Computed values

LAK + Landauer transport predicts that H at the grain boundary of a Σ3 (112)[1-10] symmetric tilt bicrystal of fcc Ir (interstitially segregated, 2.76 solute atoms per square nanometre) (remark: the same calculation in r2SCAN missed its lab check on pure metals' clean boundaries; may not be converged; the boundary changed form in its last relaxation) has a specific resistance added to the clean boundary's of -0.034 fΩ m², a specific resistance of 0.569 fΩ m², a mean electron reflection probability of 52.8 % and a Landauer conductance per area of 0.9283 ×10¹⁵ S/m².

r2SCAN + Landauer transport predicts that the Sc-decorated Σ9 (221)[1-10] symmetric tilt grain boundary in bcc Mo (Mo-site substitution, solute areal density 3.36 nm⁻²) (remark: this method missed its lab check on pure metals' clean boundaries; may not be converged) has a specific resistance added to the clean boundary's of 0.147 fΩ m², a specific resistance of 1.04 fΩ m², a mean electron reflection probability of 55.5 % and a Landauer conductance per area of 0.5329 ×10¹⁵ S/m².

r2SCAN + Landauer transport gives the N-decorated Σ9 (114)[1-10] symmetric tilt grain boundary in bcc W (interstitially segregated, 1.17 solute atoms per square nanometre) (remark: this method missed its lab check on pure metals' clean boundaries; may not be converged) a specific resistance added to the clean boundary's of 0.030 fΩ m², a specific resistance of 1.35 fΩ m², a mean electron reflection probability of 54.1 % and a Landauer conductance per area of 0.3999 ×10¹⁵ S/m².